r2SCAN+rVV10 run on SiO2 on strained Si0.75Ge0.25(001), lattice-matched in-plane to Si, Si dangling bond (backed by two Si and one Ge, a centre of the Pb family) near the interface, 0.9 Å into the Si0.75Ge0.25 from interface 1, total charge 0, reaction: Si• + H2S → Si-SH + H (remark: one path at one site in one model; the released atom ends up bonded, not free; not checked against measurements) finished: energy of the initial state with respect to the neutral dangling bond plus free H2S = 0.05 eV, apparent activation energy relative to the separated neutral dangling bond and gas-phase H2S = 0.48 eV, final-state energy, E_FS, with the bare neutral dangling bond and H2S in the gas phase as the energy zero = -0.44 eV